Computed values

## Li2NbBiO6 (#146), under uniaxial strain of +2% in the [0001] direction
LDA results
electron effective mass: 0.60 m_e